With DFT-HSE06, we obtain for Pt₂Pd₄B in No. 70 a D(E) averaged from about 0.4 eV below to about 0.4 eV above EF of 0.599 states/eV per atom.

With r2SCAN+rVV10+SOC, we obtain for BaPtGa in No. 198 a D(E) averaged from about 0.4 eV below to about 0.4 eV above EF of 0.574 states/eV per atom.

Calculations on the Pd_In defect in antiperovskite Sc₃InN (25% Pd-doped) with HSE12s yield a D(E) averaged from about 0.4 eV below to about 0.4 eV above EF of 0.314 states/eV per atom.

Calculations on Ba₅P₃ in No. 193 with DFT-PBEsol yield a D(E) averaged from about 0.4 eV below to about 0.4 eV above EF of 0.414 states/eV per atom.

Calculations on Pd₃Pt₃Pb₁₄ in No. 160 with DFT-PBEsol yield a D(E) averaged from about 0.4 eV below to about 0.4 eV above EF of 0.495 states/eV per atom.

Calculations on CuO in No. 87 with DFT-HSE06 yield a D(E) averaged from about 0.4 eV below to about 0.4 eV above EF of 0.405 states/eV per atom.

With MS-PBEl, we obtain for the Zr_Ti defect in Cu3Au-type TiIr₃ (on 1 of 8 sublattice sites) a D(E) averaged from about 0.4 eV below to about 0.4 eV above EF of 0.715 states/eV per atom.

Calculations on the V_C× defect (site 5 of 7) in GeSi₇C₇Sn in No. 8 (48-site supercell) with DFT-HSE06 yield a D(E) averaged from about 0.4 eV below to about 0.4 eV above EF of 0.005 states/eV per atom.